Formula	Space group	System	Theory	Remark	Result
Ir3Zn7	C2/m	(100) facet, 20.0 Å film	hybrid DFT (HSE06)	-	density of states within about 0.2 eV of the Fermi level 0.241 states/eV per atom
Hf5Rh4Cu	P4/mmm	-	HISS	-	density of states within about 0.2 eV of the Fermi level 0.520 states/eV per atom
Ta2Nb5	I4/mmm	(110) facet, 11.6 Å film	DFT (PBEsol)	-	density of states within about 0.2 eV of the Fermi level 1.394 states/eV per atom
Ca2Ir2In	P4/mbm	(100) facet, 6.9 Å film	HSE12s	-	density of states within about 0.2 eV of the Fermi level 0.464 states/eV per atom
Nb3Ge2	P4/mbm	(100) facet, 13.6 Å film	DFT (PBEsol)	-	density of states within about 0.2 eV of the Fermi level 0.635 states/eV per atom
TiNb2Mo6	P-1	(001) facet, 15.1 Å film	HISS	-	density of states within about 0.2 eV of the Fermi level 0.562 states/eV per atom
VMo2	Cmcm	(010) facet, 13.0 Å film	DFT (r2SCAN)	-	density of states within about 0.2 eV of the Fermi level 0.681 states/eV per atom
Sc3Au2CuZn3	P-62m	(10-10) surface, 12.2 Å film	r²SCAN+SOC	-	density of states within about 0.2 eV of the Fermi level 0.701 states/eV per atom
YZr3C2S2	P3m1	(11-20) facet, 8.6 Å film	hybrid DFT (HSE06)	-	density of states within about 0.2 eV of the Fermi level 0.307 states/eV per atom
CaAu2Al	R-3m	(11-20) surface, 8.9 Å film	rev-vdW-DF2	doubtful	density of states within about 0.2 eV of the Fermi level 0.640 states/eV per atom
ZrAuZn2	F-43m	(110) facet, 9.1 Å film	DFT (PBEsol)	-	density of states within about 0.2 eV of the Fermi level 0.516 states/eV per atom
gallium antimonide (GaSb)	-	(100)-cut slab, about 14 Å thick	hybrid DFT (HSE06)	-	density of states within about 0.2 eV of the Fermi level 0.326 states/eV per atom
CoPt2Ni3	Cm	(010) facet, 7.9 Å film	DFT (r2SCAN)	-	density of states within about 0.2 eV of the Fermi level 0.800 states/eV per atom; spin polarisation near the Fermi level -67.54 %; largest spin moment on one atom 2.201 μB
BaAu2ZnIn	I-4m2	(100) surface, 6.7 Å film	vdW-DF3-opt2	-	density of states within about 0.2 eV of the Fermi level 0.460 states/eV per atom
Co2PdNi2	-	(10-11)-cut slab, about 9 Å thick (on the ordered crystal's own axes), with Pt for the outermost Pd	DFT (PBEsol)	-	density of states within about 0.2 eV of the Fermi level 1.305 states/eV per atom; spin polarisation near the Fermi level -66.06 %; largest spin moment on one atom 1.906 μB
Nb	-	(001) film, about 14 Å thick, with Mo for the outermost Nb	DFT (LDA)	-	density of states within about 0.2 eV of the Fermi level 0.816 states/eV per atom
Ta8Rh	-	(110) film, about 14 Å thick, with Mo for the outermost Ta	hybrid DFT (HSE06)	-	density of states within about 0.2 eV of the Fermi level 0.785 states/eV per atom
Hf2Mo3Si4	P21/c	(100) surface, 12.5 Å film	hybrid DFT (HSE06)	-	density of states within about 0.2 eV of the Fermi level 0.405 states/eV per atom
ScHf4Rh5	P4/mmm	(101) facet, 6.3 Å film	hybrid DFT (HSE06)	-	density of states within about 0.2 eV of the Fermi level 0.627 states/eV per atom
Ti3AgTe6	R-3	(11-20) facet, 9.8 Å film	GAM	-	density of states within about 0.2 eV of the Fermi level 0.552 states/eV per atom
Ti3IrRh2	P4/mmm	-	hybrid DFT (HSE06)	-	density of states within about 0.2 eV of the Fermi level 0.647 states/eV per atom
Nb3WMo6	P2_1/m	(100) facet, 15.0 Å film	DFT (r2SCAN)	-	density of states within about 0.2 eV of the Fermi level 0.657 states/eV per atom
Ca2PtPd	Fm-3m	(110) facet, 4.9 Å film	hybrid DFT (HSE06)	-	density of states within about 0.2 eV of the Fermi level 0.360 states/eV per atom
Hf2CrN3	Immm	-	HSEsol	-	density of states within about 0.2 eV of the Fermi level 0.173 states/eV per atom; spin polarisation near the Fermi level -12.06 %; largest spin moment on one atom 2.946 μB